Computed values

BeTe (space group F-43m); HSE06+D3, of the electrons alone, at long wavelengths; refractive index: 2.628; birefringence: 0.000; vs expt.: refractive index = 2.65 (at 589 nm)
Sc2NiAl (space group P4/mmm); r²SCAN; volume: 18 A^3/atom
NbFeSb (space group F-43m); r²SCAN; bulk modulus K: 179 GPa
strontium gold bismuth antimonide Sr₁₀Au₅Bi₂Sb₃ (space group I4/mmm, no. 139), temperature: 600, bands: hse06, carriers: electrons, doping: 19; strained cells' stresses (r²SCAN+rVV10); longitudinal elastic constant cl (input to AMSET): 75 GPa
GaSi₃C₃N (space group Pm, no. 6); r²SCAN; magnetic moment: 0.0 μ_B/atom
InGaTe5 (space group I-4), (310) surface; r²SCAN; E_surf: 0.2 J/m^2
chromium molybdenum oxide Cr₂MoO₆ (space group P4₂/mnm, no. 136); HSE06, on the structure from r²SCAN+U, of the electrons alone, at long wavelengths; refractive index from the HSE06 hybrid functional: 2.550; HSE06-calculated refractive-index anisotropy Δn: 0.156
Sb₆Te₁₃ (space group P-3m1, no. 164); rev-vdW-DF2; density: 6.34 g/cc; energy relative to competing phases: 40 meV per atom; total DOS at the Fermi energy: 0.23 per eV per atom
Ge₃TeSe₂ (space group Pnma, no. 62); r²SCAN+rVV10 with the gap of HSE06, with independent particles; film extinction coefficient at 365 nm: 2.30; film n at 365 nm: 4.13
AgBa₃HBrF₃ (space group Imm2, no. 44); r²SCAN; volume: 24 A^3/atom
Hf₄B₂N₃ (space group P-3m1, no. 164); r²SCAN; density: 12.98 g/cc; energy relative to competing phases: 37 meV per atom; cohesive energy (E_coh): 7.40 eV per atom; total DOS at the Fermi energy: 0.23 per eV per atom
Cu3Sn2Si3P6 (space group I-43m), temperature: 300; HSE06; 4-phonon scattering normalised by total scattering for heat-transporting modes at 300 K (phonon Boltzmann equation, HSE06 hybrid DFT): 13.6 %
beryllium tantalum nitride Be₂Ta₃N₄ (space group P6₃/mmc, no. 194); r²SCAN; magnetic moment: 0.0 μ_B/atom
YSi₈O (space group R-3m, no. 166); r²SCAN; formation energy: -0.7 eV per atom
lithium manganese fluoride LiMnF₃ (space group P3c1, no. 158); r²SCAN+U; volume: 11 A^3/atom
Na2CrO2 (space group P-3m1); r²SCAN; largest atom-resolved magnetic moment: 2.44 Bohr magnetons; net magnetization: 0.00 T; magnitude of the spin polarisation P at the Fermi energy: 0.00 %; energy by which FM order is favored over the best competing order: -13 meV per magnetic atom
ordered SiTe₀.₅S₁.₅ (space group P2₁, no. 4); HSE06; calculated energy gap: 3.0 eV
Ti₃Mn₄Ge₂O₁₈ (space group C2/m, no. 12); r²SCAN+U; volume: 10 A^3/atom
cesium potassium oxide Cs₃KO (space group P6₃/mmc, no. 194); r²SCAN; volume: 56 A^3/atom
NbSbF₁₀(011) surface (space group P-1, no. 2); r²SCAN+rVV10; E_surf: 0.1 J/m^2
W-Ru compound WRu₇ (space group P-6m2, no. 187); r²SCAN; magnetic moment: 0.0 μ_B/atom
OsAsS (space group Pbca, no. 61); r²SCAN+rVV10; max. principal κL (300 K, BTE, r2SCAN): 31.93 W m⁻¹ K⁻¹
cadmium diarsenide (space group Aea2, no. 41), temperature: 300, bands: hse06, carriers: holes, doping: 19; r²SCAN's bands fitted to HSE06's (with spin-orbit coupling); Eg of the adopted band structure in HSE06 with spin-orbit interaction: 1.52 eV
Ta₅Zn₂Li₆Sb₅O₃₀ (space group P1, no. 1); r²SCAN; bulk modulus K: 150 GPa